First-principles data

We ran LAK on r2SCAN geometries on an O atom (neighbours Ga at 1.91 Å (which has 4 O), Zn at 1.99 Å (4 O), Zn at 1.99 Å (4 O), Zn at 2.07 Å (4 O); 2.94 Å from the defect) at an O vacancy (charge +1; the missing O was bonded to 1 In, 1 Ga and 1 Zn; nearest metals Ga at 1.7 Å, Zn at 1.9 Å, In at 2.3 Å, Ga at 2.8 Å and Ga at 3.3 Å) in amorphous InGaZnO4 of low density (5.53 g/cm³) (remark: a learned potential made the glass; this form is never the stable one in HSE06) and found that its spin-up minus spin-down s-electron count in the atomic PAW sphere is 0.005 electrons and its on-site p spin magnetisation within the PAW radius is 0.055 electrons.